DFT results

| Compound | System | Theory | Remark | Total energy of the corresponding bulk phase relative to the bulk m-phase (P21/c) [meV per cation] |
|---|---|---|---|---|
| freestanding (101)-oriented ZrO2 thin film 8 cation layers thick, cut from the ferroelectric orthorhombic Pca2_1 phase | c-axis polarization, NH-for-O substitution on both sides of the slab (1 per side, cell area 37 Å²) | r2SCAN on r2SCAN+rVV10 geometries | not checked against measurements | 50.0 |
| isolated slab with 6 metal-atom layers built from bulk P42/nmc HfO2 in the (110) orientation | orientation given for a 3.6 × 3.6 × 5.2 Å bulk cell, each surface carrying 1 adsorbed HF per 26 Å² | LDA on r2SCAN+rVV10 geometries | not checked against measurements | 114.6 |